1. InGaZnO$_4$ in a low-density amorphous state at 5.53 g/cm³, O atom (bonded to 1 In, 1 Ga and 1 Zn; 3.36 Å from the defect) at an O vacancy holding one H (charge +1; as H on metal; the missing O was bonded to 3 Ga and 1 Zn; nearest metals Ga at 2.1 Å, Zn at 2.2 Å, Ga at 2.4 Å, Ga at 2.5 Å and Ga at 3.1 Å): HSE06 on r2SCAN geometries (remark: such values missed their lab check; a learned potential made the glass; the structure isn't a minimum in HSE06) C_Q (e²qQ/h) of ¹⁷O 4.25 MHz
2. a-InGaZnO (In:Ga:Zn = 5:1:6), O atom (bonded to 2 In and 2 Zn; 2.78 Å from the defect) at an O vacancy (charge 0; the missing O was bonded to 4 In; nearest metals In at 1.5 Å, In at 2.1 Å, In at 2.2 Å, In at 2.6 Å and Zn at 3.7 Å): HSE06 on r2SCAN geometries (remark: such values missed their lab check; a learned potential made the glass) C_Q (e²qQ/h) of ¹⁷O 2.24 MHz
3. a-InGaZnO (In:Ga:Zn = 1:3:2), O atom (bonded to 1 In and 2 Ga at 1.80 to 2.21 Å), defect-free, quenched sample 2: HSE06 on r2SCAN geometries (remark: such values missed their lab check; a learned potential made the glass) C_Q (e²qQ/h) of ¹⁷O 5.75 MHz
4. amorphous indium zinc oxide with an atomic In:Zn ratio of 5:1, O atom (bonded to 3 In and 1 Zn at 2.15 to 2.24 Å), defect-free, quenched sample 1: r2SCAN (remark: such values missed their lab check; a learned potential made the glass) C_Q (e²qQ/h) of ¹⁷O 2.06 MHz, electric field gradient asymmetry parameter 0.70
5. amorphous In-Ga-Zn oxide (In:Ga:Zn = 3:1:2), O atom (bonded to 1 In, 1 Ga and 1 Zn; 2.87 Å from the defect) at interstitial H (charge +1; as a hydroxyl; nearest metals Zn at 2.3 Å, Zn at 2.5 Å, Zn at 2.5 Å, In at 2.6 Å and In at 2.7 Å): HSE06 on r2SCAN geometries (remark: such values missed their lab check; a learned potential made the glass; the sign means little, as η is near 1) C_Q (e²qQ/h) of ¹⁷O -5.43 MHz
6. amorphous indium gallium oxide with an atomic In:Ga ratio of 3:1, O atom (bonded to 2 In and 2 Ga; 3.93 Å from the defect) at interstitial H (charge -1; as a hydroxyl; nearest metals In at 2.5 Å, In at 2.7 Å, In at 2.7 Å, In at 2.7 Å and In at 2.8 Å): LAK on r2SCAN geometries (remark: such values missed their lab check; a learned potential made the glass; it may ionize in a larger cell; metals trap two of the electrons, and in HSE06 such forms are almost never as stable as charge +1) C_Q (e²qQ/h) of ¹⁷O 2.59 MHz
7. amorphous indium gallium oxide with an atomic In:Ga ratio of 1:5, O atom (bonded to 1 In and 2 Ga; 2.96 Å from the defect) at an O vacancy holding two H (charge +2; as one H on metal and a hydroxyl; the missing O was bonded to 1 In and 3 Ga; nearest metals Ga at 1.9 Å, Ga at 2.2 Å, Ga at 2.3 Å, In at 2.5 Å and Ga at 3.6 Å): LAK on r2SCAN geometries (remark: such values missed their lab check; a learned potential made the glass) C_Q (e²qQ/h) of ¹⁷O 5.01 MHz
8. a-InGaZnO (In:Ga:Zn = 2:1:2), O atom (bonded to 1 In, 1 Ga and 2 Zn; 3.11 Å from the defect) at interstitial H (charge -1; as H on metal; nearest metals Zn at 1.6 Å, Ga at 1.8 Å, In at 3.0 Å, Zn at 3.5 Å and In at 3.5 Å): LAK on r2SCAN geometries (remark: such values missed their lab check; a learned potential made the glass; usually not the lowest form at this charge; includes a lasting rearrangement of the glass) C_Q (e²qQ/h) of ¹⁷O -1.56 MHz
9. a-InGaZnO (In:Ga:Zn = 1:4:1), O atom (bonded to 1 In, 1 Ga and 1 Zn; 2.66 Å from the defect) at an O vacancy (charge +2; the missing O was bonded to 3 Ga; nearest metals Ga at 2.0 Å, Ga at 2.1 Å, Ga at 2.2 Å, Ga at 2.9 Å and Ga at 3.5 Å): HSE06 on r2SCAN geometries (remark: such values missed their lab check; a learned potential made the glass; includes a lasting rearrangement of the glass) C_Q (e²qQ/h) of ¹⁷O -5.42 MHz
10. a-InGaZnO (In:Ga:Zn = 2:2:1), O atom (bonded to 2 In and 1 Zn at 1.93 to 2.06 Å), defect-free, quenched sample 6: r2SCAN with semicore states (remark: such values missed their lab check; a learned potential made the glass; the sign means little, as η is near 1) C_Q (e²qQ/h) of ¹⁷O -4.32 MHz
11. a-InGaZnO (In:Ga:Zn = 4:2:3), O atom (bonded to 1 In and 2 Zn; 3.66 Å from the defect) at an O vacancy (charge +2; the missing O was bonded to 3 In; nearest metals In at 2.3 Å, In at 2.4 Å, In at 2.7 Å, Ga at 3.0 Å and Zn at 3.1 Å): HSE06 on r2SCAN geometries (remark: such values missed their lab check; a learned potential made the glass; includes a lasting rearrangement of the glass) C_Q (e²qQ/h) of ¹⁷O 3.79 MHz
12. amorphous In-Zn oxide (In:Zn = 1:3), O atom (bonded to 2 In and 2 Zn; 2.75 Å from the defect) at an O vacancy holding one H (charge +1; as H on metal; the missing O was bonded to 2 In and 1 Zn; nearest metals Zn at 1.8 Å, In at 2.1 Å, Zn at 2.7 Å, In at 2.7 Å and Zn at 2.9 Å): r2SCAN (remark: such values missed their lab check; a learned potential made the glass; includes a lasting rearrangement of the glass; the sign means little, as η is near 1) C_Q (e²qQ/h) of ¹⁷O 1.24 MHz, electric field gradient asymmetry parameter 0.98
13. amorphous In-Ga-Zn oxide (In:Ga:Zn = 1:2:1), O atom (bonded to 1 In and 2 Ga at 1.86 to 2.30 Å), defect-free, quenched sample 1: HSE06 on r2SCAN geometries (remark: such values missed their lab check; a learned potential made the glass) C_Q (e²qQ/h) of ¹⁷O 5.10 MHz
14. a-InGaZnO (In:Ga:Zn = 1:1:2), O atom (bonded to 2 In and 1 Ga; 3.43 Å from the defect) at an O vacancy (charge +2; the missing O was bonded to 1 In, 1 Ga and 2 Zn; nearest metals Zn at 1.7 Å, In at 2.3 Å, Ga at 2.5 Å, Zn at 3.1 Å and Zn at 3.3 Å): HSE06 on r2SCAN geometries (remark: such values missed their lab check; a learned potential made the glass; includes a lasting rearrangement of the glass) C_Q (e²qQ/h) of ¹⁷O 5.84 MHz
15. a-InGaZnO (In:Ga:Zn = 1:3:6), O atom (bonded to 3 Zn at 1.86 to 1.92 Å) (the higher in coupling of 2 such), defect-free, quenched sample 1: HSE06 on r2SCAN geometries (remark: such values missed their lab check; a learned potential made the glass) C_Q (e²qQ/h) of ¹⁷O 4.69 MHz
16. amorphous Ga$_2$O$_3$ (a-Ga$_2$O$_3$), O atom (bonded to 3 Ga at 1.87 to 1.90 Å), defect-free, quenched sample 2: r2SCAN (remark: such values missed their lab check; a learned potential made the glass) C_Q (e²qQ/h) of ¹⁷O 5.60 MHz, electric field gradient asymmetry parameter 0.14
17. a-InGaZnO (In:Ga:Zn = 2:1:3), O atom (of a hydroxyl; neighbours Zn at 2.01 Å (which has 4 O), Ga at 2.19 Å (5 O), In at 2.21 Å (6 O); H at 0.980 Å; 0.98 Å from the defect) at interstitial H (charge +1; as a hydroxyl; nearest metals Zn at 2.3 Å, In at 2.3 Å, Zn at 2.4 Å, Ga at 2.7 Å and Zn at 3.0 Å): HSE06 on r2SCAN geometries (remark: such values missed their lab check; a learned potential made the glass) C_Q (e²qQ/h) of ¹⁷O -4.98 MHz, electric field gradient asymmetry parameter 0.47
18. amorphous indium gallium oxide with an atomic In:Ga ratio of 1:1, O atom (bonded to 3 Ga; 2.61 Å from the defect) at an O vacancy holding two H (charge +2; as one H on metal and a hydroxyl; the missing O was bonded to 1 In and 2 Ga; nearest metals In at 2.0 Å, Ga at 2.2 Å, Ga at 2.2 Å, Ga at 3.2 Å and In at 3.3 Å): HSE06 on r2SCAN geometries (remark: such values missed their lab check; a learned potential made the glass; the structure isn't a minimum in HSE06) C_Q (e²qQ/h) of ¹⁷O 5.91 MHz
19. amorphous In-Ga-Zn oxide (In:Ga:Zn = 2:1:1), O atom (bonded to 3 In and 1 Zn at 1.97 to 2.27 Å), defect-free, quenched sample 5: r2SCAN (remark: such values missed their lab check; a learned potential made the glass) C_Q (e²qQ/h) of ¹⁷O -2.33 MHz, electric field gradient asymmetry parameter 0.46
20. a-InGaZnO (In:Ga:Zn = 5:1:3), O atom (bonded to 1 In, 1 Ga and 2 Zn; to 2 In and 1 Ga without the defect; 3.41 Å from the defect) at interstitial H (charge -1; as a hydroxyl; nearest metals In at 2.5 Å, In at 2.6 Å, In at 2.6 Å, In at 2.7 Å and Zn at 3.4 Å): r2SCAN (remark: such values missed their lab check; a learned potential made the glass; it may ionize in a larger cell; metals trap two of the electrons, and in HSE06 such forms are almost never as stable as charge +1; includes a lasting rearrangement of the glass) C_Q (e²qQ/h) of ¹⁷O -2.96 MHz, electric field gradient asymmetry parameter 0.80
21. amorphous gallium zinc oxide with an atomic Ga:Zn ratio of 2:1, O atom (bonded to 2 Ga and 1 Zn at 1.81 to 2.04 Å), defect-free, quenched sample 2: r2SCAN with semicore states (remark: such values missed their lab check; a learned potential made the glass) C_Q (e²qQ/h) of ¹⁷O 4.04 MHz
22. amorphous gallium zinc oxide with an atomic Ga:Zn ratio of 5:1, O atom (bonded to 3 Ga; 3.17 Å from the defect) at an O vacancy (charge 0; the missing O was bonded to 3 Ga; nearest metals Ga at 1.5 Å, Ga at 1.6 Å, Ga at 2.2 Å, Ga at 3.4 Å and Ga at 3.7 Å): r2SCAN (remark: such values missed their lab check; a learned potential made the glass) C_Q (e²qQ/h) of ¹⁷O 5.78 MHz, electric field gradient asymmetry parameter 0.69
23. amorphous gallium zinc oxide with an atomic Ga:Zn ratio of 1:2, O atom (of a hydroxyl; neighbours Zn at 1.98 Å (which has 3 O), Zn at 2.05 Å (5 O), Ga at 2.26 Å (4 O); H at 1.033 Å; 1.03 Å from the defect) at interstitial H (charge -1; as a hydroxyl; nearest metals Zn at 2.3 Å, Zn at 2.4 Å, Ga at 2.6 Å, Ga at 2.6 Å and Ga at 2.9 Å): LAK on r2SCAN geometries (remark: such values missed their lab check; a learned potential made the glass; metals trap two of the electrons, and in HSE06 such forms are almost never as stable as charge +1) C_Q (e²qQ/h) of ¹⁷O 3.00 MHz, electric field gradient asymmetry parameter 0.48
24. a-InGaZnO (In:Ga:Zn = 3:1:1), O atom (neighbours In at 2.09 Å (which has 5 O), In at 2.17 Å (5 O), In at 2.19 Å (5 O); 2.44 Å from the defect) at an O vacancy (charge +2; the missing O was bonded to 4 In; nearest metals In at 2.3 Å, In at 2.4 Å, In at 2.5 Å, In at 2.6 Å and In at 3.6 Å): HSE06 on r2SCAN geometries (remark: such values missed their lab check; a learned potential made the glass) C_Q (e²qQ/h) of ¹⁷O 7.18 MHz, electric field gradient asymmetry parameter 0.09